{"compound": "Ru at the grain boundary of a Σ5 (001) twist bicrystal of fcc Ir", "system": "substitutional at Ir site, 2.71 solute atoms/nm²", "method": "LAK + Landauer transport", "remark": "the same calculation in r2SCAN missed its lab check on pure metals' clean boundaries; may not be converged", "additional specific resistance due to the solute [fΩ m²]": 0.027, "resistance-area product [fΩ m²]": 0.650, "electron reflection coefficient R (mean) [%]": 56.4, "Landauer conductance per unit area [×10¹⁵ S/m²]": 0.8681}